DFT results

- ordered GaSe0.5S0.5 (P2/m, monoclinic): r²SCAN+D4 theoretical smallest direct gap 1.609 eV
- Sc2GeTe (R3m, rhombohedral), substitutional antimony impurity at the tellurium site, 1-in-7 replacement: r²SCAN substitution energy 1.1 eV
- In6Al2P5Sb3 (Pm, monoclinic), neutral phosphorus vacancy defect (site 4 of 5), pure-element reservoirs, 32-atom supercell: AM05 (remark: doubtful: it includes the strain energy of another functional's geometry) formation energy 1.9 eV
- In4GaAs3Sb2 (Cm, monoclinic), neutral antimony vacancy defect (next to 1 Ga and 3 In), periodic cell with 30 atoms: PBEsol (remark: doubtful: the moment doesn't fit the electron count, so bands are partly filled on this k-mesh) net spin moment of the cell 0.507 μB, largest spin moment on one atom 0.047 μB
- SrGeN2 (I-42d), (110) surface, 6.0 Å film: HSE06 electron affinity 1.8 eV
- Mg2MnNi3 (P63/mmc, hexagonal): PBEsol volume 13 Å³/atom
- BaPt2Cu2Au (Cccm, orthorhombic): r²SCAN density of states within about 0.4 eV of the Fermi level 0.365 states/eV per atom, shear modulus (Hill average) 40.43 GPa, Young's modulus (Hill average) 108.4 GPa, energy of mixing from BaPt2Au3 and BaPt2Cu3 in the P6/mmm structure -10.93 meV/atom, Poisson's ratio (Hill average) 0.341, longitudinal speed of sound in a polycrystal 3.666 km/s
- CaMgIn (P4/nmm, tetragonal), (100) facet, film 13.4 angstroms in thickness: PET-OMAD-S (machine-learned potential) surface energy 0.7 J/m2
- MnCo4Al5 (P4/mmm, tetragonal), (110) facet, film 8.0 angstroms in thickness: PBEsol surface energy 2.4 J/m2
- Ta2NbMoC3 (R3m, rhombohedral): r²SCAN+rVV10 density of states within about 0.4 eV of the Fermi level 0.405 states/eV per atom
- Zr3TaSe8, P substituting for Se (site 4 of 4) in a sheet, 4.17% P: mBEEF density of states within about 0.4 eV of the Fermi level 0.295 states/eV per atom
- SnGeSeTe (Cc, monoclinic), (010) facet, film 8.4 angstroms in thickness: HSE06 theoretical smallest direct gap 1.030 eV
- distrontium cuprate (Immm, orthorhombic), substitutional antimony impurity at the copper site, 1-in-5 replacement: PBEsol substitution energy 0.1 eV
- HfLi4Hg (C2/m): MACE-MPA-0 (machine-learned potential) shear modulus (Hill average) 11.35 GPa, Young's modulus (Hill average) 29.86 GPa, highest zone-centre vibration of the computed cell 352.1 cm⁻¹, Poisson's ratio (Hill average) 0.316, longitudinal speed of sound in a polycrystal 2.661 km/s, transverse speed of sound in a polycrystal 1.381 km/s
- Hf6ZnGa2 (P-62m, hexagonal), neutral antisite hafnium on the gallium sublattice, pure-element reservoirs, 27-atom supercell: PBEsol formation energy 1.5 eV
- Ca4PtAu (P4/mmm, tetragonal), (101) facet, film 16.2 angstroms in thickness: r²SCAN theoretical band gap 0.0 eV
- CdBr2 (P63mc), sheet, 4 layers: HSE06+D3 mean distance to the nearest neighbour 2.792 Å, height between the outermost atoms 22.53 Å, mean spacing of the layers 6.470 Å
- In3Se2S2 (C2/m, monoclinic), (001) facet, film 6.6 angstroms in thickness: r²SCAN mean distance to the nearest neighbour 2.640 Å, distance between the film's outermost nuclei 5.083 Å, shortest distance between two atoms 2.616 Å
- NbRuCoNi (Pmmm, orthorhombic): PBEsol density of states within about 0.4 eV of the Fermi level 0.913 states/eV per atom, spin polarisation near the Fermi level -8.56 %, largest spin moment on one atom 0.676 μB
- tetragonal Cu3AsS4, substitutional tin impurity at the sulfur site, 1-in-16 replacement: HSE06 density of states within about 0.4 eV of the Fermi level 0.136 states/eV per atom
- VWCo2Ge2 (Pmn21): HSE06 theoretical band gap 0.0 eV
- Pd5Pt3Zn3 (Cm, monoclinic): r²SCAN density of states within about 0.4 eV of the Fermi level 0.791 states/eV per atom, energy of mixing from Pd8Zn3 and Pt8Zn3 in the C2/m structure -3.507 meV/atom
- BaMgPtGe2 (I-4m2, tetragonal), (100) facet, film 8.8 angstroms in thickness: r²SCAN work function 3.3 eV
- ZrFeCo4 (F-43m, cubic): HSE12s density of states within about 0.4 eV of the Fermi level 0.444 states/eV per atom, spin polarisation near the Fermi level -16.80 %, largest spin moment on one atom 3.503 μB
- CdAt2 (P-3m1, trigonal), freestanding sheet, thickness of 3 layers: r²SCAN+D3(BJ) ionization energy 6.0 eV
- AlB2-type scandium diboride, substitutional potassium impurity at the scandium site, 1-in-8 replacement: r²SCAN lattice constant a 3.160 Å, lattice constant c 3.640 Å, mean distance from the doped site to its 12 nearest neighbours 2.671 Å, change in volume per atom 4.421 %
- La3Ga (P63/mmc, hexagonal): MS1 density of states within about 0.4 eV of the Fermi level 1.019 states/eV per atom
- AgCu2SbTe4 (I-42m, tetragonal), substitutional bismuth impurity at the tellurium site, 1-in-20 replacement: HSE06 density of states within about 0.4 eV of the Fermi level 0.181 states/eV per atom
- barium manganese tungstate (I4/mmm, tetragonal), substitutional tantalum impurity at the tungsten site, 1-in-4 replacement: HISS (remark: not the ground state) theoretical gap between filled and empty levels 0.000 eV, net spin moment of the cell 19 μB, largest spin moment on one atom 4.328 μB
- Ti7VC4 (R3m), Zr substituting for Ti (site 2 of 3), 7.14% Zr: PBEsol density of states within about 0.4 eV of the Fermi level 0.624 states/eV per atom
- Rb2LiLuCl6 (Fm-3m, cubic), neutral chlorine vacancy defect, pure-element reservoirs, 40-atom supercell: SevenNet-0 (machine-learned potential) formation energy 2.6 eV
- CoNiCu4 (Cm, monoclinic), (010) facet, film 6.1 angstroms in thickness: LDA work function 4.6 eV